According to r2SCAN+rVV10, CF2 on the bare Y2O3(111) surface, bixbyite structure (molecularly adsorbed at 0.52 per nm²) (remark: at best metastable, as a reacted form is lower in r2SCAN+rVV10) has a shortest bond from adsorbate F to surface Y of 2.38 Å, a shortest bond from adsorbate C to surface Y of 2.38 Å, a shortest bond from adsorbate C to surface O of 1.35 Å and a largest change in C-F bond length on adsorption of 0.184 Å.